First-principles data

| Compound | Symmetry | Case | Functional | Remark | Result |
|---|---|---|---|---|---|
| BeGe4O9 | Pm | temperature: 300 | hybrid DFT (HSE06) | - | HSE06 κph(300 K) along the crystallographic c axis from the Peierls–Boltzmann equation 23.41 W/mK |
| GaAlH₄S₂BrCl₅ | P1, #1 | - | hybrid DFT (HSE06) | - | calculated minimum vertical gap between the valence and conduction bands 5.30 eV |
| CaTiO3 | Pbcm | - | r²SCANh | - | magnetic moment per atom 0.00 μB/atom |
| NdLuSc₂O₆ | P2₁/m, #11 | - | DFT (r2SCAN) | - | average volume per atom 12.5 A^3/atom |
| BPH₆ | Pmn2₁, #31 | - | the Bethe-Salpeter equation (on r²SCAN's bands) | - | S1 exciton binding energy (BSE) 1.696 eV; splitting between the lowest singlet and the lowest bright exciton 0.000 meV; splitting between the lowest singlet and the first non-dark singlet 0.000 meV; total oscillator strength f_tot of the first bright exciton 0.43 per nm³; oscillator strength of the first bright exciton along its strongest polarization direction 1.3 per nm³; ΔEST 710.0 meV |
| (30-1)-oriented ThGe₄S₆ surface | P-1, #2 | - | r²SCAN+rVV10 | perhaps lowered by a distortion | surface formation energy 0.21 J/m^2 |
| BaSnS | P4/nmm, #129 | - | r²SCAN+rVV10, from the optical spectrum | - | plasma frequency ωp of the free electrons 4.34 eV |
| GeSi2 | P42/ncm | - | DFT (r2SCAN) | - | crystal density 3.31 g/cm3; energy relative to the most stable decomposition products 66 meV/atom; cohesive energy Ec 4.34 eV per atom |
| FeBe4B | R3m | - | DFT (r2SCAN) | - | crystal density 3.77 g/cm3; energy relative to the most stable decomposition products 66 meV/atom; D(EF) 0.34 per eV per atom |
| Be₁₂SiB₆ | Pmm2, #25 | - | DFT (r2SCAN) | - | width of the hyperbolic energy window 0.00 eV; chroma 10; L* 58; CIE a* 8; CIE 1976 colour parameter b* -5; plasma energy (minimum over polarisation directions) 2.68 eV |
| Sc₄As₃Te | R-3m, #166 | spin-orbit: if heavy | the Boltzmann equation for a metal (r²SCAN, scaled by Ziman's formula, with PBEsol's spin-orbit correction) | - | ρph(77 K) from Ziman's formula (r2SCAN, with any SOC correction) 3.30 micro-ohm cm |
| YAu2O4 | I41/a | - | DFT (r2SCAN) | - | average volume per atom 12.9 A^3/atom |